Computed values

Calculations on a Zn atom (bonded to 5 O at 2.04 to 2.20 Å) in InGaZnO4 (amorphous) (defect-free, melt-quenched sample 5) with r²SCAN with semicore states (remark: such values missed their lab check; a learned potential made the glass) yield a ⁶⁷Zn quadrupolar coupling constant C_Q of 11.0 MHz.